First-principles data

| formula | symmetry | case | theory | remark | result |
|---|---|---|---|---|---|
| 2-atom Ru cluster on chlorinated monoclinic HfO2(-111), with 2.3 terminal Cl and 6.9 bridging Cl per nm² | - | most stable structure found, including reactions with the surface | r²SCAN+rVV10 | this method missed its lab check; may include a change of the surface itself; it reacts with the surface, and a lower structure may well be missing | binding energy per atom relative to isolated adatoms (positive = bound) 0.15 eV; formation energy per atom relative to the bulk metal 2.93 eV; binding energy per atom relative to free atoms (positive = bound) 3.75 eV |
| copper dialuminide (CuAl2) | I4/mcm | freestanding 1.12-nm-thick (101)-oriented thin film, 18 atomic layers thick, Al surface and Cu subsurface layers on each side, 0.34 Å apart before relaxation | r²SCAN | this method missed its lab check on elements' work functions; partly reconstructed from the ideal cut | work function 4.54 eV |